RuLaMgBaO6 (I-4), cesium-on-barium substitution, 1 in every 4 substituted / sX-LDA (remark: not the ground state) / calculated occupied-unoccupied gap 0.000 eV / M_tot per cell 11 μB
Al6Ga2As5Sb3 (Cm), neutral arsenic on the gallium site (next to 2 As and 2 Sb), 32 atoms/cell / HSEsol / calculated occupied-unoccupied gap 0.208 eV / M_tot per cell 0.001 μB / maximum atom-resolved spin moment 0.000 μB
Hf2InCuO6 (R3), neutral hafnium vacancy defect (site 1 of 2), 40 atoms/cell / r²SCAN+D3(BJ) / calculated occupied-unoccupied gap 0.000 eV
Ga4In2P3As3 (P-4m2), neutral phosphorus self-interstitial, 24 atoms/cell / r²SCAN / calculated occupied-unoccupied gap 0.000 eV
GaInO3 II, boron-on-gallium substitution, 1 in every 6 substituted / evGW@r²SCAN / calculated occupied-unoccupied gap 3.174 eV
In6AlP2As5 (Cm), neutral In-on-P antisite (next to 4 In), 42-atom cell / BEEF-vdW (remark: doubtful: the moment doesn't fit the electron count, so bands are partly filled on this k-mesh) / calculated occupied-unoccupied gap 0.000 eV
In3AlAs2Sb2 (R3m), Mg substituting for In (next to 4 Sb), 16.7% Mg / r²SCAN+SOC / calculated occupied-unoccupied gap 0.000 eV
hexagonal In2ZnS4 (P-3m1), bromine-on-sulfur substitution (site 1 of 4), 1 in every 24 substituted / r²SCAN / calculated occupied-unoccupied gap 0.000 eV
Ag2Te2Se (P-1) / r²SCAN / calculated occupied-unoccupied gap 0.000 eV
ZnMgSe2 (P3m1), antimony-on-selenium substitution (site 6 of 6), doped with 16.7% antimony / PBEsol+SOC / calculated occupied-unoccupied gap 0.000 eV
L12 Pd3Sn (Pm-3m), Ru substituting for Sn, 1 in 8 / HSE06 (remark: doubtful: the moment doesn't fit the electron count, so bands are partly filled on this k-mesh) / calculated occupied-unoccupied gap 0.000 eV / M_tot per cell 4.25 μB / maximum atom-resolved spin moment 3.000 μB
Sn2Hf2S7Se (Pm), aluminum-on-tin substitution (next to 4 S and 2 Se), 1 in every 4 substituted / PBEsol / calculated occupied-unoccupied gap 0.000 eV
pyrite-type PdN2 (Pa-3) / LAK / calculated occupied-unoccupied gap 0.015 eV
Ga6As5Sb (Pm), neutral copper interstitial, 48 atoms/cell / rev-vdW-DF2 / calculated occupied-unoccupied gap 0.000 eV
YInZnS3 (Cmcm), neutral Y-on-Zn antisite, 36-atom cell / r²SCAN / calculated occupied-unoccupied gap 0.460 eV
CuF3, sheet / HSE06 (remark: doubtful: two programs disagree under PBEsol) / calculated occupied-unoccupied gap 3.781 eV
Pb8Se5Te3 (C2/m), arsenic-on-tellurium substitution (site 1 of 2), 1 in every 9 substituted / PBEsol / calculated occupied-unoccupied gap 0.000 eV
Ga20PbN9P12 (Cm) / r²SCAN / calculated occupied-unoccupied gap 0.000 eV
AcZn2VN4 (I-42m), neutral N vacancy, 32-atom cell / HSE06 / calculated occupied-unoccupied gap 0.981 eV / M_tot per cell 1 μB / maximum atom-resolved spin moment 0.783 μB
Ga5In2Sb7 (P1), silicon-on-indium substitution, 1 in every 4 substituted / LDA / calculated occupied-unoccupied gap 0.000 eV
Sn2Ge5Si (Pmm2), Ga substituting for Si, 1 in 4 / r²SCAN / calculated occupied-unoccupied gap 0.000 eV
AlCr4AgS8 (F-43m), neutral chromium vacancy defect, 28 atoms/cell / PBEsol (remark: not the ground state) / calculated occupied-unoccupied gap 0.000 eV
SnHf3Se8 (P2/m) / rVV10 / calculated occupied-unoccupied gap 0.000 eV
VB2F8 (C2/m) / HSE12s / calculated occupied-unoccupied gap 6.370 eV / maximum atom-resolved spin moment 2.487 μB
HgPb5Te6 (C2/m), neutral tellurium vacancy defect (site 1 of 2), 36 atoms/cell / HSE06 / calculated occupied-unoccupied gap 0.048 eV
Sc3Y5Sb8 (R-3m), neutral antimony vacancy defect (next to 3 Sc and 3 Y), 32 atoms/cell / HSE06 / calculated occupied-unoccupied gap 0.000 eV
FeNaK2O3 (Cmme), arsenic-on-oxygen substitution (next to 1 Fe), 1 in every 12 substituted / r²SCAN / calculated occupied-unoccupied gap 0.485 eV
TlSe-type GaInTe2, germanium-on-gallium substitution, 1 in every 8 substituted / HSE06 / calculated occupied-unoccupied gap 0.000 eV
Zn7CdS6Se2 (Cm), iodine-on-sulfur substitution (site 1 of 6), 1 in every 12 substituted / r²SCAN+D4 / calculated occupied-unoccupied gap 0.000 eV
HgCdSeTe (P3m1), chlorine-on-selenium substitution (site 1 of 3), 1 in every 9 substituted / PBEsol (remark: doubtful: the moment doesn't fit the electron count, so bands are partly filled on this k-mesh) / calculated occupied-unoccupied gap 0.000 eV
VTa3N4 (P-6m2) / SCAN+rVV10 / calculated occupied-unoccupied gap 0.000 eV
Ni4Ti3Ge2Si2 (C2/m), palladium-on-nickel substitution, 1 in every 12 substituted / r²SCAN+rVV10 / calculated occupied-unoccupied gap 0.000 eV